compound & space group & case & method & remark & result \\
\hline
ZrSi2-type LuGe$_{2}$ & - & (010) top surface, current in that plane and perpendicular to [001], single crystal with fully diffuse surfaces & r2SCAN + a Boltzmann size-effect model & not checked against measurements; its bulk resistivity comes from a calculation that missed its lab check & resistivity at 295 K for a film thickness of 5 nm 28.6 μΩ·cm; resistivity at 295 K for a film thickness of 10 nm 25.3 μΩ·cm; resistivity at 295 K for a film thickness of 20 nm 23.7 μΩ·cm \\
CaPd$_{5}$ & P6/mmm, No. 191 & averaged over orientations, single crystal with fully diffuse surfaces & r2SCAN + SOC + a Boltzmann size-effect model & not checked against measurements; its bulk resistivity comes from a calculation that missed its lab check & resistivity at 295 K for a film thickness of 5 nm 33.0 μΩ·cm; resistivity at 295 K for a film thickness of 10 nm 27.2 μΩ·cm; resistivity at 295 K for a film thickness of 20 nm 24.3 μΩ·cm; resistivity at 295 K for a film thickness of 50 nm 22.6 μΩ·cm \\
YAu2Si2 & I4/mmm & (101) top surface, current in that plane and perpendicular to [010], single crystal with fully diffuse surfaces & r2SCAN + a Boltzmann size-effect model & not checked against measurements; its bulk resistivity comes from a calculation that missed its lab check & resistivity at 295 K for a film thickness of 5 nm 32.4 μΩ·cm; resistivity at 295 K for a film thickness of 10 nm 25.3 μΩ·cm; resistivity at 295 K for a film thickness of 20 nm 21.5 μΩ·cm \\
ZrCo2Si2 & I4/mmm & (111) top surface, current along [1-10], single crystal with fully diffuse surfaces & r2SCAN + a Boltzmann size-effect model & not checked against measurements; its bulk resistivity comes from a calculation that missed its lab check & resistivity at 295 K for a film thickness of 5 nm 30.1 μΩ·cm; resistivity at 295 K for a film thickness of 10 nm 23.9 μΩ·cm; resistivity at 295 K for a film thickness of 20 nm 20.5 μΩ·cm \\
ScRu3C & Pm-3m & (001) top surface, current in that plane and perpendicular to [100], single crystal with fully diffuse surfaces & r2SCAN + a Boltzmann size-effect model & not checked against measurements; its bulk resistivity comes from a calculation that missed its lab check & resistivity at 295 K for a film thickness of 5 nm 31.0 μΩ·cm; resistivity at 295 K for a film thickness of 10 nm 22.0 μΩ·cm; resistivity at 295 K for a film thickness of 20 nm 17.2 μΩ·cm \\
hexagonal TaB$_{2}$ & - & averaged over orientations, single crystal with fully diffuse surfaces & RPBE + a Boltzmann size-effect model & not checked against measurements; its bulk resistivity comes from a calculation that missed its lab check & resistivity at 295 K for a film thickness of 5 nm 17.6 μΩ·cm; resistivity at 295 K for a film thickness of 10 nm 14.6 μΩ·cm; resistivity at 295 K for a film thickness of 20 nm 13.1 μΩ·cm; resistivity at 295 K for a film thickness of 50 nm 12.3 μΩ·cm \\
MgAg$_{2}$In & Fm$\bar{3}$m, No. 225 & (110) top surface, current in that plane and perpendicular to [1-10], single crystal with fully diffuse surfaces & r2SCAN + a Boltzmann size-effect model & not checked against measurements; its bulk resistivity comes from a calculation that missed its lab check; the lattice has imaginary phonons at 295 K in one or more functionals & resistivity at 295 K for a film thickness of 5 nm 14.5 μΩ·cm; resistivity at 295 K for a film thickness of 10 nm 10.8 μΩ·cm; resistivity at 295 K for a film thickness of 20 nm 8.69 μΩ·cm \\
half-Heusler MgAuSn & F-43m & (111) top surface, current along [10-1], single crystal with fully diffuse surfaces & r2SCAN + a Boltzmann size-effect model & not checked against measurements; its bulk resistivity comes from a calculation that missed its lab check & resistivity at 295 K for a film thickness of 5 nm 20.1 μΩ·cm; resistivity at 295 K for a film thickness of 10 nm 13.8 μΩ·cm; resistivity at 295 K for a film thickness of 20 nm 10.4 μΩ·cm \\
V$_{3}$B$_{2}$ & P4/mbm, No. 127 & (111) top surface, current in that plane and perpendicular to [10-1], single crystal with fully diffuse surfaces & r2SCAN + a Boltzmann size-effect model & not checked against measurements; its bulk resistivity comes from a calculation that missed its lab check & resistivity at 295 K for a film thickness of 5 nm 28.7 μΩ·cm; resistivity at 295 K for a film thickness of 10 nm 20.2 μΩ·cm; resistivity at 295 K for a film thickness of 20 nm 15.6 μΩ·cm \\
TiPt$_{8}$ & I4/mmm, No. 139 & averaged over orientations, single crystal with fully diffuse surfaces & RPBE + a Boltzmann size-effect model & not checked against measurements; its bulk resistivity comes from a calculation that missed its lab check & resistivity at 295 K for a film thickness of 5 nm 21.6 μΩ·cm; resistivity at 295 K for a film thickness of 10 nm 17.4 μΩ·cm; resistivity at 295 K for a film thickness of 20 nm 15.2 μΩ·cm; resistivity at 295 K for a film thickness of 50 nm 13.9 μΩ·cm \\
δ-Ni$_{5}$Ga$_{3}$ & - & (001) top surface, current in that plane and perpendicular to [110], single crystal with fully diffuse surfaces, with the a axis shorter than b & r2SCAN + a Boltzmann size-effect model & not checked against measurements; its bulk resistivity comes from a calculation that missed its lab check & resistivity at 295 K for a film thickness of 5 nm 26.9 μΩ·cm; resistivity at 295 K for a film thickness of 10 nm 20.3 μΩ·cm; resistivity at 295 K for a film thickness of 20 nm 16.8 μΩ·cm \\
CaCu$_{5}$ & P6/mmm, No. 191 & (11-20) top surface, current in that plane and perpendicular to [0001], single crystal with fully diffuse surfaces & r2SCAN + a Boltzmann size-effect model & not checked against measurements; its bulk resistivity comes from a calculation that missed its lab check & resistivity at 295 K for a film thickness of 5 nm 20.7 μΩ·cm; resistivity at 295 K for a film thickness of 10 nm 14.3 μΩ·cm; resistivity at 295 K for a film thickness of 20 nm 10.7 μΩ·cm \\
Pd$_{2}$B & Pnnm, No. 58 & (001) top surface, current in that plane and perpendicular to [100], single crystal with fully diffuse surfaces & r2SCAN + a Boltzmann size-effect model & not checked against measurements; its bulk resistivity comes from a calculation that missed its lab check & resistivity at 295 K for a film thickness of 5 nm 13.9 μΩ·cm; resistivity at 295 K for a film thickness of 10 nm 10.9 μΩ·cm; resistivity at 295 K for a film thickness of 20 nm 9.36 μΩ·cm \\
L12 Mg$_{3}$In & Pm$\bar{3}$m, No. 221 & (111) top surface, current in that plane and perpendicular to [10-1], single crystal with fully diffuse surfaces & r2SCAN + a Boltzmann size-effect model & not checked against measurements; its bulk resistivity comes from a calculation that missed its lab check & resistivity at 295 K for a film thickness of 5 nm 14.1 μΩ·cm; resistivity at 295 K for a film thickness of 10 nm 10.4 μΩ·cm; resistivity at 295 K for a film thickness of 20 nm 8.33 μΩ·cm \\
LiRuIn$_{2}$ & Fm$\bar{3}$m, No. 225 & (001) top surface, current in that plane and perpendicular to [110], single crystal with fully diffuse surfaces & r2SCAN + a Boltzmann size-effect model & not checked against measurements; its bulk resistivity comes from a calculation that missed its lab check & resistivity at 295 K for a film thickness of 5 nm 22.2 μΩ·cm; resistivity at 295 K for a film thickness of 10 nm 16.9 μΩ·cm; resistivity at 295 K for a film thickness of 20 nm 14.0 μΩ·cm \\
Hf$_{2}$PbC MAX phase & - & (0001) top surface, current in that plane and perpendicular to [11-20], single crystal with fully diffuse surfaces & r2SCAN + a Boltzmann size-effect model & not checked against measurements; its bulk resistivity comes from a calculation that missed its lab check & resistivity at 295 K for a film thickness of 5 nm 16.1 μΩ·cm; resistivity at 295 K for a film thickness of 10 nm 14.3 μΩ·cm; resistivity at 295 K for a film thickness of 20 nm 13.3 μΩ·cm \\
CaNi$_{2}$Si$_{2}$ & I4/mmm, No. 139 & (100) top surface, current in that plane and perpendicular to [010], single crystal with fully diffuse surfaces & r2SCAN + a Boltzmann size-effect model & not checked against measurements; its bulk resistivity comes from a calculation that missed its lab check & resistivity at 295 K for a film thickness of 5 nm 19.9 μΩ·cm; resistivity at 295 K for a film thickness of 10 nm 16.0 μΩ·cm; resistivity at 295 K for a film thickness of 20 nm 13.9 μΩ·cm \\
Li$_{2}$PtGa & F$\bar{4}$3m, No. 216 & (110) top surface, current along [1-10], single crystal with fully diffuse surfaces & r2SCAN + a Boltzmann size-effect model & not checked against measurements; its bulk resistivity comes from a calculation that missed its lab check & resistivity at 295 K for a film thickness of 5 nm 14.0 μΩ·cm; resistivity at 295 K for a film thickness of 10 nm 11.4 μΩ·cm; resistivity at 295 K for a film thickness of 20 nm 9.92 μΩ·cm \\
LiBi & P4/mmm & (001) top surface, current in that plane and perpendicular to [100], single crystal with fully diffuse surfaces & r2SCAN + a Boltzmann size-effect model & not checked against measurements; its bulk resistivity comes from a calculation that missed its lab check & resistivity at 295 K for a film thickness of 5 nm 11.9 μΩ·cm; resistivity at 295 K for a film thickness of 10 nm 10.9 μΩ·cm; resistivity at 295 K for a film thickness of 20 nm 10.4 μΩ·cm \\
CaCu$_{2}$Ge$_{2}$ & I4/mmm, No. 139 & (111) top surface, current in that plane and perpendicular to [1-10], single crystal with fully diffuse surfaces & r2SCAN + a Boltzmann size-effect model & not checked against measurements; its bulk resistivity comes from a calculation that missed its lab check & resistivity at 295 K for a film thickness of 5 nm 15.7 μΩ·cm; resistivity at 295 K for a film thickness of 10 nm 11.8 μΩ·cm; resistivity at 295 K for a film thickness of 20 nm 9.63 μΩ·cm \\
LaNi$_{2}$Si & R$\bar{3}$m, No. 166 & averaged over orientations, single crystal with fully diffuse surfaces & PBEsol + a Boltzmann size-effect model & not checked against measurements; its bulk resistivity comes from a calculation that missed its lab check & resistivity at 295 K for a film thickness of 5 nm 39.0 μΩ·cm; resistivity at 295 K for a film thickness of 10 nm 31.7 μΩ·cm; resistivity at 295 K for a film thickness of 20 nm 28.0 μΩ·cm; resistivity at 295 K for a film thickness of 50 nm 25.9 μΩ·cm \\
Pt$_{2}$CuIn & P4/mmm, No. 123 & (100) top surface, current in that plane and perpendicular to [001], single crystal with fully diffuse surfaces & r2SCAN + a Boltzmann size-effect model & not checked against measurements; its bulk resistivity comes from a calculation that missed its lab check & resistivity at 295 K for a film thickness of 5 nm 23.3 μΩ·cm; resistivity at 295 K for a film thickness of 10 nm 16.7 μΩ·cm; resistivity at 295 K for a film thickness of 20 nm 12.9 μΩ·cm \\
NbRh3 & P63/mmc & averaged over orientations, single crystal with fully diffuse surfaces & r2SCAN + a Boltzmann size-effect model & not checked against measurements; its bulk resistivity comes from a calculation that missed its lab check & resistivity at 295 K for a film thickness of 5 nm 20.5 μΩ·cm; resistivity at 295 K for a film thickness of 10 nm 15.7 μΩ·cm; resistivity at 295 K for a film thickness of 20 nm 13.2 μΩ·cm; resistivity at 295 K for a film thickness of 50 nm 11.7 μΩ·cm \\
L21 Ni$_{2}$HfAl & - & (001) top surface, current in that plane and perpendicular to [110], single crystal with fully diffuse surfaces & r2SCAN + a Boltzmann size-effect model & not checked against measurements; its bulk resistivity comes from a calculation that missed its lab check & resistivity at 295 K for a film thickness of 5 nm 43.2 μΩ·cm; resistivity at 295 K for a film thickness of 10 nm 40.9 μΩ·cm; resistivity at 295 K for a film thickness of 20 nm 39.7 μΩ·cm \\
anti-NiAs-type RhB & - & (0001) top surface, current along [11-20], single crystal with fully diffuse surfaces & r2SCAN + a Boltzmann size-effect model & not checked against measurements; its bulk resistivity comes from a calculation that missed its lab check & resistivity at 295 K for a film thickness of 5 nm 24.5 μΩ·cm; resistivity at 295 K for a film thickness of 10 nm 17.5 μΩ·cm; resistivity at 295 K for a film thickness of 20 nm 13.4 μΩ·cm \\
body-centered cubic Li & - & (110) top surface, current along [1-11], single crystal with fully diffuse surfaces & r2SCAN + a Boltzmann size-effect model & - & resistivity at 295 K for a film thickness of 5 nm 21.3 μΩ·cm; resistivity at 295 K for a film thickness of 10 nm 16.2 μΩ·cm; resistivity at 295 K for a film thickness of 20 nm 13.1 μΩ·cm \\
Cu$_{3}$Al & Pmmn, No. 59 & (101) top surface, current in that plane and perpendicular to [010], single crystal with fully diffuse surfaces, with the a axis shorter than b & r2SCAN + a Boltzmann size-effect model & not checked against measurements; its bulk resistivity comes from a calculation that missed its lab check & resistivity at 295 K for a film thickness of 5 nm 12.0 μΩ·cm; resistivity at 295 K for a film thickness of 10 nm 8.33 μΩ·cm; resistivity at 295 K for a film thickness of 20 nm 6.32 μΩ·cm \\
RhTe & P6$_{3}$/mmc, No. 194 & (11-20) top surface, current along [0001], single crystal with fully diffuse surfaces & r2SCAN + a Boltzmann size-effect model & not checked against measurements; its bulk resistivity comes from a calculation that missed its lab check & resistivity at 295 K for a film thickness of 5 nm 29.3 μΩ·cm; resistivity at 295 K for a film thickness of 10 nm 24.5 μΩ·cm; resistivity at 295 K for a film thickness of 20 nm 22.1 μΩ·cm \\
YRh$_{2}$Si$_{2}$ & I4/mmm, No. 139 & (110) top surface, current in that plane and perpendicular to [1-10], single crystal with fully diffuse surfaces & r2SCAN + a Boltzmann size-effect model & not checked against measurements; its bulk resistivity comes from a calculation that missed its lab check & resistivity at 295 K for a film thickness of 5 nm 19.6 μΩ·cm; resistivity at 295 K for a film thickness of 10 nm 15.9 μΩ·cm; resistivity at 295 K for a film thickness of 20 nm 13.9 μΩ·cm \\
B2 IrAl & Pm-3m & (111) top surface, current along [10-1], single crystal with fully diffuse surfaces & r2SCAN + a Boltzmann size-effect model & not checked against measurements; its bulk resistivity comes from a calculation that missed its lab check & resistivity at 295 K for a film thickness of 5 nm 25.8 μΩ·cm; resistivity at 295 K for a film thickness of 10 nm 16.4 μΩ·cm; resistivity at 295 K for a film thickness of 20 nm 10.8 μΩ·cm \\
AuAl & P21/m & (100) top surface, current in that plane and perpendicular to [010], single crystal with fully diffuse surfaces & r2SCAN + a Boltzmann size-effect model & not checked against measurements; its bulk resistivity comes from a calculation that missed its lab check & resistivity at 295 K for a film thickness of 5 nm 12.4 μΩ·cm; resistivity at 295 K for a film thickness of 10 nm 10.2 μΩ·cm; resistivity at 295 K for a film thickness of 20 nm 9.12 μΩ·cm \\
SrCu$_{2}$Ga & R$\bar{3}$m, No. 166 & (10-10) top surface, current in that plane and perpendicular to [-12-10], single crystal with fully diffuse surfaces & r2SCAN + a Boltzmann size-effect model & not checked against measurements; its bulk resistivity comes from a calculation that missed its lab check & resistivity at 295 K for a film thickness of 5 nm 147 μΩ·cm; resistivity at 295 K for a film thickness of 10 nm 118 μΩ·cm; resistivity at 295 K for a film thickness of 20 nm 99.5 μΩ·cm \\